Calculated properties

the gas-phase dissociative ionization e⁻ + GaMe2(CH2tBu) → GaMe(CH2tBu)⁺ + CH3 + 2 e⁻ was studied in ωB97M-V//ωB97X-D3(BJ) (remark: not checked against measurements), where its thermodynamic threshold (T = 0 K) equals 8.81 eV.

the transition state of the gas-phase reaction HfCpCl3 + SiF(OH)(OSiH3)2 → Hf(OSiF(OSiH3)2)CpCl2 + HCl (singlet path; second reactant: a molecular model of a silanol beside a fluoride; surface modeled: silica) was studied in ωB97X-D3(BJ), where its bond-breaking Hf···Cl distance equals 2.80 Å, its order of the breaking hafnium-chlorine bond from Mayer analysis equals 0.45, its bond-breaking H···O distance equals 1.42 Å, its order of the breaking hydrogen-oxygen bond from Mayer analysis equals 0.18, its Hf···O separation in the nascent bond equals 2.06 Å and its Mayer bond order of the developing hafnium–oxygen bond equals 0.69.

Ti on Ga's site in wurtzite GaN (P63mc) (net spin 0 μB at charge +1 and 1 μB at charge 0) was studied in DD-r2SCAN, where its mass-weighted displacement ΔQ between charge states +1 and 0 equals 1.13 amu^½ Å and its maximum ionic displacement between the +1 and 0 charge states equals 0.10 Å.

An ordered monolayer of the thiol C12H26S (R-SH → RS* + H*, R = dodecyl, H* on a surface anion) on bare anatase TiO2(101) was studied in rev-vdW-DF2 (remark: not checked against measurements; a small difference, which magnifies errors; at one density or more, protons moved, so the layer isn't quite the equation's product), where its grafting energy per additional molecule between grafting densities of 2.58 and 3.45 nm⁻² (negative = favourable) equals -1.5 eV and its grafting energy per additional molecule between grafting densities of 3.45 and 5.17 nm⁻² (negative = favourable) equals -1.6 eV.

A Ga atom (bonded to 5 O; 3.16 Å from the defect) at an O vacancy (charge +2; the missing O was bonded to 1 In and 2 Ga; nearest metals Ga at 1.7 Å, Ga at 1.8 Å, In at 2.1 Å, Ga at 3.0 Å and Ga at 3.2 Å) in non-crystalline In-Ga oxide of metal composition In:Ga = 1:1 was studied in HSE06 on r2SCAN geometries (remark: such values missed their lab check; a learned potential made the glass), where its NQCC C_Q for Ga-71 equals 14.3 MHz.

Within r2SCAN-D4//ωB97X-D3(BJ), the gas-phase dissociative ionization e⁻ + Zn(NHtBu)2 → Zn(NHtBu)⁺ + NHtBu + 2 e⁻ (remark: not checked against measurements) is found to have a thermodynamic threshold (T = 0 K) of 10.57 eV.

Within CCSD(T)//ωB97X-D3(BJ), the gas-phase ion-pair formation e⁻ + Et2O → CH3CH2OCH2⁺ + CH3⁻ + e⁻ (parent molecule: diethyl ether) (remark: not checked against measurements) is found to have a thermodynamic threshold (T = 0 K) of 10.37 eV.

Within r2SCAN+rVV10//rev-vdW-DF2, the reaction COOH* → CO2* + H* on Sc/Si-terminated ScSi(010) (axes c < a < b) (remark: not checked against measurements; the program warned about an electronic state) is found to have a ΔE$_{rxn}$ (species adsorbed separately) of -1.35 eV.

the gas-phase reaction TeHBr → Te + HBr was studied in ωB97M-V//PBE0-D3(BJ) (remark: not checked against measurements; spin-orbit coupling is treated only roughly), where its molar enthalpy of reaction, Δ_rH_m, at 298 K equals 108.4 kJ/mol, its reaction free energy at 298 K and 1 bar equals 79 kJ/mol, its reaction free energy at 500 K and 1 bar equals 60 kJ/mol and its reaction free energy at 700 K and 1 bar equals 40 kJ/mol.

A Zn atom (bonded to 4 O and 1 H; to 4 O without the defect; 1.84 Å from the defect) at an O vacancy holding one H (charge +1; as H on metal; the missing O was bonded to 2 Ga and 1 Zn; nearest metals Ga at 1.7 Å, Zn at 1.9 Å, Ga at 2.1 Å, Ga at 2.9 Å and In at 3.5 Å) in amorphous multicomponent oxide with In, Ga and Zn cations in a mole ratio of 1:3:2 was studied in LAK on r2SCAN geometries (remark: such values missed their lab check; a learned potential made the glass), where its QCC C_Q for Zn-67 equals 15.8 MHz.

interstitial C at the Σ17 (1 $\bar{5}$ 5)/($\bar{7}$ $\bar{1}$ 1) asymmetric grain boundary (61.9°) in fluorite CoSi$_{2}$ (position 3 in the MLIP stability order of 107 sites (most stable = 1), coverage of 0.99 solute atoms per nm²) was studied in RPBE (remark: not checked against measurements; may depend on the cell's size), where its impurity segregation energy measured from its most stable position in bulk CoSi$_{2}$ (negative if trapped) equals -0.81 eV.

Within r2SCAN+rVV10, BuNH2 adsorbed on 4H-SiC(0001), with one OH on each top Si atom (coverage 1.02 per nm², intact) (remark: an idealized termination) is found to have a distortion energy of the surface on adsorption of 0.41 eV, an adsorbate distortion energy of 0.04 eV, an interaction term of the adsorption energy, with adsorbate and surface in their deformed geometries of -1.20 eV and an adsorption energy contribution from nonlocal vdW correlation of -0.33 eV.

A random distribution of silicon vacancies in Ni$_{2}$Si (Pnma, no. 62) (Si-site fraction 19%, overall site fraction 6.2/100) was studied in DFT-PBEsol, where its typical Si–Si nearest-neighbor distance equals 3.06 Å, its typical separation of Si from its nearest Ni neighbour equals 2.27 Å and its typical Ni–Ni nearest-neighbor distance equals 2.47 Å.

Within scalar-relativistic LDA, an isolated pair of neutral Li and Pb atoms (lowest electronic state found, head-on collision, by centre-of-mass energy) (remark: not checked against measurements) is found to have a r$_{min}$ at 300 eV of 0.565 Å, a r$_{min}$ at 1000 eV of 0.3665 Å and a r$_{min}$ at 3000 eV of 0.2283 Å.

a single adatom of Mo on Cu(111) with one quarter of its top-layer sites taken by Bi was studied in transition-state theory on RPBE with r2SCAN+rVV10's prefactor (remark: not checked against measurements; the adatom is metastable, as it's lower once it enters or rearranges the surface; functionals disagree on its spin; the added element's arrangement is assumed; the prefactor is assumed, and may be tenfold off), where its atomic exchange rate per path, adatom with surface atom, at 25 °C equals 4.9 s⁻¹, its atomic exchange rate per path, adatom with surface atom, at 100 °C equals 1100 s⁻¹, its atomic exchange rate per path, adatom with surface atom, at 250 °C equals 500000 s⁻¹ and its atomic exchange rate per path, adatom with surface atom, at 400 °C equals 1.5e+07 s⁻¹.

Within ωB97M-V without VV10//ωB97X-D3(BJ), gaseous Al(NEt2)3 (name: tris(diethylamido)aluminium) (remark: not checked against measurements) is found to have a mean static electronic polarizability volume α′ of 29.6 Å3.

the reaction H2* + Cl* → HCl* + H* on Si-terminated TiSi(210) (axes b < c < a) was studied in RPBE//rev-vdW-DF2, where its E$_{act}$ vs. separately adsorbed reactants equals 1.39 eV.

S on the O site (S$_{O}$) in low quartz (SiO$_{2}$) (total magnetization (μB): 1 for q = +1, 0 for q = 0) was studied in HISS (remark: this method missed its lab check), where its (+/0) level relative to the valence band maximum equals 2.22 eV and its (+/0) level's depth below the conduction band minimum equals 6.75 eV.

Within HSE06 on r2SCAN geometries, a Ga atom (bonded to 4 O at 1.83 to 1.89 Å) in low-density amorphous InGaZnO$_{4}$ (5.24 g/cm³) (no defects, quench #2) (remark: such values missed their lab check; a learned potential made the glass) is found to have a NQCC C_Q for Ga-71 of 11.9 MHz.

Within DFT-PBEsol, polar orthorhombic (Pca21) HfO2 with Sr on 3.12% of the cation sites and compensating vacancies on 1.56% of the O sites ((001) film at -2% biaxial strain, one quasi-random Hf31SrO63 cell, lowest unconstrained path found for polarization reversal in 32 formula units) (remark: not checked against measurements; the path passes a structure below both polar states) is found to have an activation barrier for ferroelectric switching of 28.5 meV per formula unit.

polar orthorhombic (Pca21) ZrO2 with Sr on 3.12% of the cation sites and compensating vacancies on 1.56% of the O sites ((111) film at +1% biaxial strain, one quasi-random Zr31SrO63 cell, uniform polarization reversal through the tetragonal structure) was studied in DFT (LDA) (remark: not checked against measurements), where its activation barrier for ferroelectric switching equals 26.4 meV per formula unit, its ΔE(reversed − initial), same dopant site occupancy equals 18.7 meV per formula unit and its spontaneous polarisation along c, taken as half the switched charge equals 48.1 μC cm⁻².

gaseous CH3CH2C(O)CH2 was studied in ωB97M-V//ωB97X-D3(BJ) (remark: not checked against measurements), where its adiabatic electron affinity EA_ad equals 1.71 eV.

Al on Hf's site in a stack of amorphous HfO2 and amorphous SiO2 between TiN(001) electrodes with 1.7 more O per nm² (11.1 Å from the electrode's outer plane at interface 1 (with the amorphous HfO2) and 1.1 Å from the boundary between the oxides, in the amorphous HfO2, at a site bonded to 6 O, 8.6×10¹³ per cm²) was studied in LAK (remark: one site in one model; includes a wider rearrangement of the stack; a lone defect's would differ; not checked against measurements), where its ΔE$_{f}$ at the electrode E$_{F}$, fcc Al and hcp Hf as chemical-potential references equals 0.16 eV.

CH$_{3}$N(CH$_{2}$)CH$_{3}$* → N(CH$_{3}$)$_{2}$* + CH$_{2}$* on Al-terminated γ-TiAl(110) was studied in harmonic transition-state theory on optB88-vdW//rev-vdW-DF2 (remark: the same calculation in rev-vdW-DF2 missed its lab check on barriers), where its log10(k$_{1}$/s⁻¹), forward step, T = 200 °C equals 5.7, its log10(k$_{1}$/s⁻¹), forward step, T = 300 °C equals 7.1, its log10(k$_{1}$/s⁻¹), forward step, T = 400 °C equals 8.1 and its lg(k$_{rev}$/s⁻¹) at 300 °C, site-normalised, unit coverages equals -0.7.